Calculated properties

Compound; Symmetry; Case; Theory; Remark; Result
Cu; No. 225; Mg_Cu–F_Cu defect pair, 108-site supercell, 4.04 Å apart, on lattice sites 3.57 Å apart, sharing no host neighbours; PBEsol on rescaled r2SCAN geometries; the same calculation in r2SCAN missed its lab check on indium's pairs in Cu and Ag; binding energy E_b (positive values indicate an attractive interaction) -0.057 eV
single strontium adatom on a suspended pristine graphene membrane; -; -; RPBE on r2SCAN+rVV10 geometries; "the same calculation in r2SCAN+rVV10 missed its lab check; may not be converged"; "depth of the deepest binding site below the free-atom energy (positive if bound) 0.36 eV; relative energy of the permeation transition state (reference: isolated atom) 11.71 eV"
single Sn atom on suspended single-layer 1T-HfS₂ with one V_S in the top face; -; -; rev-vdW-DF2 on r2SCAN+rVV10 geometries; the same calculation in r2SCAN+rVV10 missed its lab check; "depth of the deepest binding site below the free-atom energy (positive if bound) 3.01 eV; relative energy of the permeation transition state (reference: isolated atom) 0.82 eV; energy of the lowest-energy site referenced to the adatom on the pristine sheet -0.76 eV; E_TS for penetration vs. adatom on the pristine sheet 3.07 eV"
single Rh atom on freestanding 1T-ZrS₂ monolayer with two S vacancies at nearest sites on opposite faces; -; -; RPBE on r2SCAN+rVV10 geometries; "the same calculation in r2SCAN+rVV10 missed its lab check; the empty opening is metastable"; "depth of the deepest binding site below the free-atom energy (positive if bound) 5.18 eV; relative energy of the permeation transition state (reference: isolated atom) -4.16 eV; energy of the lowest-energy site referenced to the adatom on the pristine sheet -1.21 eV; E_TS for penetration vs. adatom on the pristine sheet -0.19 eV"
Ir; No. 225; interstitial N-N pair, 108-site supercell, 3.26 Å apart, sharing no host neighbours, each N beside 4 Ir; RPBE on rescaled r2SCAN geometries; "not checked against measurements; the interaction reaches far, so further shells and periodic images may matter"; binding energy E_b (positive values indicate an attractive interaction) 0.308 eV
single Na atom on freestanding graphene with a divacancy whose 4 edge carbons each bind a single H; -; -; RPBE on r2SCAN+rVV10 geometries; the same calculation in r2SCAN+rVV10 missed its lab check; "depth of the deepest binding site below the free-atom energy (positive if bound) 0.52 eV; relative energy of the permeation transition state (reference: isolated atom) 1.28 eV; energy of the lowest-energy site referenced to the adatom on the pristine sheet -0.08 eV; E_TS for penetration vs. adatom on the pristine sheet 1.72 eV"
one gallium atom on an unsupported 1H-MoSe₂ monolayer with a pair of selenium vacancies stacked directly above one another in the two faces; -; -; rev-vdW-DF2 on r2SCAN+rVV10 geometries; the same calculation in r2SCAN+rVV10 missed its lab check; "depth of the deepest binding site below the free-atom energy (positive if bound) 2.29 eV; relative energy of the permeation transition state (reference: isolated atom) 0.11 eV; energy of the lowest-energy site referenced to the adatom on the pristine sheet -1.17 eV; E_TS for penetration vs. adatom on the pristine sheet 1.23 eV"
single Mn atom on freestanding 1T-PtS₂ monolayer with two S vacancies at nearest sites on opposite faces; -; -; rev-vdW-DF2 on r2SCAN+rVV10 geometries; "the same calculation in r2SCAN+rVV10 missed its lab check; the empty opening is metastable; a lower state that displaces an atom of the sheet isn't counted"; "depth of the deepest binding site below the free-atom energy (positive if bound) 3.83 eV; energy of the lowest-energy site referenced to the adatom on the pristine sheet -1.12 eV"
K adatom on free-standing graphene with a divacancy; -; -; r2SCAN+rVV10; this method missed its lab check; "depth of the deepest binding site below the free-atom energy (positive if bound) 2.42 eV; relative energy of the permeation transition state (reference: isolated atom) 4.46 eV; formation energy at the most stable site, referenced to bulk K -1.50 eV; E_TS for penetration vs. bulk K 5.38 eV; energy of the lowest-energy site referenced to the adatom on the pristine sheet -0.97 eV; E_TS for penetration vs. adatom on the pristine sheet 5.92 eV"
Cd on pristine free-standing 1L h-BN (single atom); -; -; RPBE on r2SCAN+rVV10 geometries; the same calculation in r2SCAN+rVV10 missed its lab check; "depth of the deepest binding site below the free-atom energy (positive if bound) -0.12 eV; relative energy of the permeation transition state (reference: isolated atom) 10.48 eV"
one hafnium atom on free-standing monolayer 1H-TaS₂ with one tantalum vacancy; -; -; rev-vdW-DF2; the same calculation in r2SCAN+rVV10 missed its lab check; "depth of the deepest binding site below the free-atom energy (positive if bound) 12.58 eV; relative energy of the permeation transition state (reference: isolated atom) -8.71 eV; formation energy at the most stable site, referenced to bulk Hf -6.10 eV; E_TS for penetration vs. bulk Hf -2.22 eV; energy of the lowest-energy site referenced to the adatom on the pristine sheet -5.42 eV; E_TS for penetration vs. adatom on the pristine sheet -1.55 eV"
one Mo atom on free-standing graphene with a 21.8° tilt boundary of pentagons and heptagons; -; -; rev-vdW-DF2 on r2SCAN+rVV10 geometries; the same calculation in r2SCAN+rVV10 missed its lab check; "depth of the deepest binding site below the free-atom energy (positive if bound) 0.82 eV; relative energy of the permeation transition state (reference: isolated atom) 2.91 eV; energy of the lowest-energy site referenced to the adatom on the pristine sheet -0.47 eV; E_TS for penetration vs. adatom on the pristine sheet 3.26 eV"
one Pb atom on suspended graphene containing a single C vacancy; -; -; rev-vdW-DF2 on r2SCAN+rVV10 geometries; the same calculation in r2SCAN+rVV10 missed its lab check; "depth of the deepest binding site below the free-atom energy (positive if bound) 3.65 eV; relative energy of the permeation transition state (reference: isolated atom) 2.30 eV; energy of the lowest-energy site referenced to the adatom on the pristine sheet -3.18 eV; E_TS for penetration vs. adatom on the pristine sheet 2.77 eV"
single Br atom on free-standing nanoporous graphene (one hexagon of six C atoms removed, 6 pore-edge atoms substituted by N); -; -; HSE06-D3(BJ) on r2SCAN+rVV10 geometries; barely checked against measurements; "E(host) + E(free atom) − E(host + atom) at the lowest-energy site 0.43 eV; energy relative to ½ Br2 (at its deepest site) 0.72 eV"
Ru adatom on free-standing 1H-MoS₂ monolayer with a θ = 21.8° 5-7 tilt GB featuring S-S bonds; -; -; r2SCAN+rVV10; this method missed its lab check; "depth of the deepest binding site below the free-atom energy (positive if bound) 6.82 eV; relative energy of the permeation transition state (reference: isolated atom) -5.33 eV; formation energy at the most stable site, referenced to bulk Ru -0.15 eV; E_TS for penetration vs. bulk Ru 1.34 eV; energy of the lowest-energy site referenced to the adatom on the pristine sheet -3.97 eV; E_TS for penetration vs. adatom on the pristine sheet -2.48 eV"
single Mn atom on freestanding pristine monolayer ZrS₂ in the 1T phase; -; -; HSE06+rVV10 on r2SCAN+rVV10 geometries; "the same calculation in r2SCAN+rVV10 missed its lab check; may not be converged"; "depth of the deepest binding site below the free-atom energy (positive if bound) 2.33 eV; relative energy of the permeation transition state (reference: isolated atom) 0.65 eV"